Computed values

With r2SCAN meta-GGA, we obtain for AsLaNNi2 (Cmcm, no. 63) a formation enthalpy of -0.83 eV per atom.
With r2SCAN with HSE06 band edges, we obtain for interstitial Ag in AgMgSb (I-4c2, no. 120) (under the most favorable growth conditions for the defect) an E_form (E_F at midgap) of 0.73 eV.
Calculations on Al incorporated on the Ti sublattice in Cs3LiO16Ti7 (P1, no. 1) (Wyckoff site 1a, x = 0.2, y = 0.1, z = 0.62) with r2SCAN with HSE06 band edges yield an acceptor level (0/1−) above E_v of 1.05 eV and an acceptor level (0/1−) below E_c of 3.51 eV.
With r2SCAN meta-GGA, we obtain for the (001) face of F2LiRb (C2/c, no. 15) (Rb termination above F) a specific surface energy of 0.46 J/m^2.
With r2SCAN meta-GGA, we obtain for the (100) face of anti-post-perovskite NPV3 (NPV3 termination above NPV3) a specific surface energy of 2.41 J/m^2.
Calculations on F incorporated on the O sublattice in Pr2(HPO3)3·H2O (P21/c, no. 14) (Wyckoff 4e, x = 0.34, y = 0.12, z = 0.8, equilibrated with the competing phases the compound would decompose into) with r2SCAN with HSE06 band edges yield an E_form (E_F at midgap) of 0.61 eV.
With r2SCAN with HSE06 band edges, we obtain for a Sn-on-Ca antisite defect in Ca2O4Sn (Pbam, no. 55) (under the most favorable growth conditions for the defect) (remark: further charges may be stable) a formation energy E_f of the defect with charge +2 for a Fermi level at the top of the valence band of -4.87 eV, a formation energy E_f of the defect with charge +1 for a Fermi level at the top of the valence band of -1.47 eV and a formation energy E_f of the defect with charge 0 for a Fermi level at the top of the valence band of 1.60 eV.
With HSE06 hybrid DFT, we obtain for the (114) face of CdMgS2 (P-4m2, no. 115) (CdMgS2 termination above CdMgS2, from the bulk band edges) an ionization energy of 6.83 eV.
With r2SCAN with HSE06 band edges, we obtain for the H interstitial in K2O3Te (P-3, no. 147) a donor level (1+/0) above E_v of 2.40 eV and a donor level (1+/0) below E_c of 2.36 eV.
Calculations on N on O's site in KCa4(BO3)3 (Ama2) (site 8c at 0.03 0.4 0.29) with DD-RSH-CAM yield a double donor level (2+/1+) above E_v of 1.33 eV, a double donor level (2+/1+) below E_c of 7.22 eV, a donor level (1+/0) above E_v of 1.87 eV, a donor level (1+/0) below E_c of 6.67 eV, an acceptor level (0/1−) above E_v of 4.12 eV and an acceptor level (0/1−) below E_c of 4.42 eV.
With PBE0, we obtain for a pair made of Y incorporated on the Zr sublattice and Y incorporated on the Zr sublattice in monoclinic O2Zr (P21/c, no. 14) (remark: the host may rearrange around Y_Zr–Y_Zr(+2); the host may rearrange around Y_Zr(+1)) a pair binding energy (Y(Zr)[1+] + Y(Zr)[1+] ⇌ (Y(Zr)–Y(Zr))[2+], > 0 is attractive) of 1.22 eV.
With HSE06 hybrid DFT, we obtain for N incorporated on the Te sublattice in wurtzite MgTe (remark: further charges may be stable) a transition level (3+/0) above E_v of 0.26 eV, a transition level (3+/0) below E_c of 3.11 eV, an acceptor level (0/1−) above E_v of 0.35 eV and an acceptor level (0/1−) below E_c of 3.02 eV.
Calculations on a vacancy on the N sublattice in BeCN2 (I-42d, no. 122) with HSE06 hybrid DFT yield a donor level (1+/0) above E_v of 4.25 eV and a donor level (1+/0) below E_c of 1.55 eV.
Calculations on a vacancy on the Sc sublattice in GaO6Sc3 (R-3, no. 148) with r2SCAN with HSE06 band edges yield an emission FWHM at 300 K for electron capture in charge state -2 of 0.68 eV.
Calculations on a pair made of C incorporated on the Si sublattice and the K interstitial in quartz (O2Si) (P3221, no. 154) with HSE06 hybrid DFT yield a pair binding energy (C(Si)[1+] + K(i)[1+] ⇌ (C(Si)–K(i))[2+], > 0 is attractive) of 0.10 eV, a pair binding energy (C(Si)[0] + K(i)[1+] ⇌ (C(Si)–K(i))[1+], > 0 is attractive) of 0.25 eV and a pair binding energy (C(Si)[0] + K(i)[0] ⇌ (C(Si)–K(i))[0], > 0 is attractive) of 2.35 eV.
With r2SCAN with HSE06 band edges, we obtain for interstitial Ag in AgKO (I4/mmm, no. 139) a zero-phonon energy for electron capture at a centre of charge +1 of 1.91 eV, an E_rel (e⁻ capture at q = +1) of 0.29 eV, an avg. phonon energy (e⁻ capture at q = +1) of 29 meV, a Huang–Rhys factor S (lower bound, electron capture, q = +1) of 10.1, a classical electron capture barrier ΔE_b (initial charge +1) of 2.26 eV and an emission peak energy for radiative electron capture in charge state +1 of 1.62 eV.
Calculations on Mn incorporated on the Ge sublattice in chalcopyrite CdGeP2 with r2SCAN with HSE06 band edges yield a number of unpaired electrons in the +1 charge state of 2, a number of unpaired electrons in the 0 charge state of 3, a number of unpaired electrons in the -1 charge state of 4 and a number of unpaired electrons in the -2 charge state of 5.
With r2SCAN with HSE06 band edges, we obtain for Ni incorporated on the Sn sublattice in O4SnZn2 (Cmmm, no. 65) (remark: further charges may be stable) a number of unpaired electrons in the 0 charge state of 2 and a number of unpaired electrons in the -2 charge state of 2.
Calculations on the (010) face of Mn3Si (Pmmn, no. 59) (MnSi termination above 2 Mn) with r2SCAN meta-GGA yield an electron work function of 4.00 eV.
With HSE06 hybrid DFT, we obtain for a random alloy of LaSc0.25Rh0.75O3 (Pnma) a computed energy gap including spin-orbit interaction of 2.41 eV and a computed bandgap bowing coefficient b of 3.42 eV.
With r2SCAN+rVV10 with HSE06 band edges, we obtain for interstitial Cd in CdHgTe2 (P-4m2, no. 115) (under the most favorable growth conditions for the defect) (remark: further charges may be stable) a formation energy E_f of the defect with charge +2 for a Fermi level at the top of the valence band of 0.07 eV, a formation energy E_f of the defect with charge +1 for a Fermi level at the top of the valence band of 0.78 eV and a formation energy E_f of the defect with charge 0 for a Fermi level at the top of the valence band of 1.50 eV.
With r2SCAN meta-GGA, we obtain for GdO3Sc (Pnma, no. 62) a nearest-neighbour Sc–O distance of 2.09 angstrom and a nearest-neighbour Gd–O distance of 2.26 angstrom.
With r2SCAN+U, we obtain for the (110) face of F3FeK2O4S (Pbcn, no. 60) (half a plane of O termination above K) a specific surface energy of 0.26 J/m^2.
Calculations on the (010) face of H4Na2O7Te2 (P-1, no. 2) (H termination above H, O, HO and H, from the bulk band edges) with r2SCAN meta-GGA yield an ionization energy of 5.25 eV.
With r2SCAN+rVV10, we obtain for the (001) face of anorpiment (As2S3) (S termination above As, S, As, S and S, from the bulk band edges) an ionization energy of 5.72 eV.
Calculations on a pair made of F incorporated on the O sublattice and Sr incorporated on the Hf sublattice in HfO4Zr (Pc, no. 7) (atomically ordered alloy) with HSE06 hybrid DFT yield a pair binding energy (F(O)[1+] + Sr(Hf)[2−] ⇌ (F(O)–Sr(Hf))[1−], > 0 is attractive) of 0.77 eV and a pair binding energy (F(O)[1−] + Sr(Hf)[2−] ⇌ (F(O)–Sr(Hf))[3−], > 0 is attractive) of 0.41 eV.
With r2SCAN with HSE06 band edges, we obtain for Sb incorporated on the Ge sublattice in chalcopyrite BeGeN2 (in equilibrium with the competing phases the host would decompose into) (remark: further charges may be stable) a formation energy E_f of the defect with charge +1 for a Fermi level at the top of the valence band of 0.56 eV and a formation energy E_f of the defect with charge -1 for a Fermi level at the top of the valence band of 8.37 eV.
Calculations on S on O's site in CaTe3O8 (C2/c) (site 8f at 0.1 0.24 0.12) with HSE06 hybrid DFT yield a transition level (4+/0) above E_v of 1.54 eV and a transition level (4+/0) below E_c of 2.15 eV.
With HSE06 hybrid DFT, we obtain for the (101) face of AlMnSi (I4mm, no. 107) (Al termination above Mn, from the bulk band edges) an electron affinity χ of 2.61 eV.
Calculations on a dilute Ga impurity in Ge7Ir3 (Im-3m, no. 229) with r2SCAN meta-GGA (remark: it replaces Ge) yield a ΔH_sol at saturation of -0.08 eV and a solute relaxation volume of -0.4 Å³ per solute atom.
With r2SCAN+U, we obtain for the (10-3) face of BaF7MgMn (P21/c, no. 14) (half a plane of BaF7MgMn termination above BaF7MgMn and BaF7MgMn, from the bulk band edges) an ionization energy of 7.23 eV.
Calculations on AsBi (R3m, no. 160) with r2SCAN+rVV10 yield a nearest-neighbour Bi–As distance of 2.82 angstrom.